Simulation summary

Crystal  Space group  System  Theory  Remark  Result
Sr4HfPbO8  P2/m, monoclinic  -  MACE-MPA-0 (machine-learned potential)  -  transverse speed of sound in a polycrystal 2.761 km/s; elastic Debye temperature 366.8 K
Si3GeC6  Cm, monoclinic  +1.5% biaxial strain in the (100) plane, other dimensions held  LAK  -  theoretical smallest direct gap 1.571 eV
Sr5CaAg4Zn2  C2/m  -  r2SCAN meta-GGA  -  lattice constant a 10.88 Å; lattice constant b 7.683 Å; lattice constant c 8.695 Å; density 5.011 g/cm³; mean distance to the nearest neighbour 3.276 Å; β of the conventional cell 108.4 °
IrAl  Pm, monoclinic  -  r2SCAN meta-GGA  -  mean distance from the Ir site to its 12 nearest neighbours 2.752 Å
AlCo2Ni  P4/mmm, tetragonal  -  r2SCAN meta-GGA  -  volume 11.3 Å³/atom
Ti2MoPt  Fm-3m, cubic  -  SevenNet-l3i5 (machine-learned potential)  without LO-TO splitting  highest zone-center phonon frequency 213 cm-1
TaRhCoZn  I-4m2, tetragonal  at 5 GPa  HSE06 hybrid DFT  -  volume 13.3 Å³/atom
SrPt2In2  I4/mmm  -  DFT (PBEsol)  -  bulk modulus 93 GPa